rev-vdW-DF2 predicts that Pt3Mg2In (P4/mmm) has a density of states within about 0.4 eV of the Fermi level of 0.285 states/eV per atom.

r2SCAN meta-GGA gives Cs2LaScCd2S6 (Amm2, No. 38) (2 + 2 superlattice) a mean distance from Sc to its 6 nearest neighbours of 2.705 Å.